{"compound": "Pd4Ca4Si3", "space_group": "C2/c", "system": "r2SCAN-relaxed structure, b < c < a", "method": "DFT-HSE06", "mean Fermi velocity v_F [×10⁵ m/s]": 4.84}
{"compound": "SnNaS2", "space_group": "R-3m", "system": "at the r2SCAN equilibrium geometry", "method": "DFT-r2SCAN", "remark": "the lattice has imaginary phonons at 295 K in one or more functionals", "mean Fermi velocity v_F [×10⁵ m/s]": 3.93}
{"compound": "IrCaSi3", "space_group": "I4mm", "system": "at the r2SCAN equilibrium geometry", "method": "DFT-PBEsol", "mean Fermi velocity v_F [×10⁵ m/s]": 6.12}
{"compound": "NiTaTe2", "space_group": "Pmna", "system": "r2SCAN-relaxed structure, c < b < a", "method": "DFT-HSE06", "remark": "without dispersion, so weakly bound layers or chains may lie too far apart", "mean Fermi velocity v_F [×10⁵ m/s]": 4.20}
{"compound": "6H-CaAlSi", "space_group": "P63/mmc", "system": "r2SCAN structure", "method": "DFT-PBEsol", "mean Fermi velocity v_F [×10⁵ m/s]": 6.01}
{"compound": "In2Ca4N", "space_group": "I41/amd", "system": "at the r2SCAN equilibrium geometry", "method": "DFT-PBEsol", "mean Fermi velocity v_F [×10⁵ m/s]": 4.42}
{"compound": "D024 Pd3Zr", "system": "at the r2SCAN equilibrium geometry", "method": "DFT-HSE06", "mean Fermi velocity v_F [×10⁵ m/s]": 6.84}
{"compound": "Ti3Pd5", "space_group": "P4/mmm", "system": "r2SCAN structure", "method": "DFT-PBEsol", "remark": "the lattice has imaginary phonons at 295 K in one or more functionals", "mean Fermi velocity v_F [×10⁵ m/s]": 3.85}